Crystal	Space group	Functional	Calculated E$_g$^dir [eV]
CsCdP	P-6m2	HSE06	1.003